{"compound": "PdCuIn4", "space_group": "I422", "system": "(100) surface, 13.2 Å film", "method": "EV93", "work function Φ [eV]": 3.60}
{"compound": "monoclinic CrIrNi intermetallic", "space_group": "P2_1/m, No. 11", "system": "(0 1 0) slab, 6.2 Å film", "method": "TM", "work function Φ [eV]": 5.28}
{"compound": "AgCu3", "space_group": "P4/mmm", "system": "(110) surface, 7.6 Å film", "method": "r²SCAN", "work function Φ [eV]": 4.37}
{"compound": "tetragonal Ti5Ru4Al intermetallic", "space_group": "P4/mmm, No. 123", "system": "(1 0 1) slab, 12.0 Å film", "method": "vdW-DF3-opt2", "work function Φ [eV]": 4.06}
{"compound": "Hf4Sb2AsP", "system": "(11-20) thin film, about 8 Å thick", "method": "vdW-DF3-opt2", "work function Φ [eV]": 4.36}
{"compound": "tetragonal YScCu intermetallic", "space_group": "P4/nmm, No. 129", "system": "(1 0 1) slab, 11.1 Å film", "method": "GAM", "work function Φ [eV]": 2.64}
{"compound": "tetragonal CaFe2Si2 (calcium iron silicide)", "space_group": "I4/mmm, No. 139", "system": "(1 0 1) slab, 10.8 Å film", "method": "rMS-RPBEl", "work function Φ [eV]": 4.32}
{"compound": "monoclinic TaW5 intermetallic", "space_group": "C2/m, No. 12", "system": "(1 0 0) slab, 14.3 Å film", "method": "PBEsol", "work function Φ [eV]": 4.29}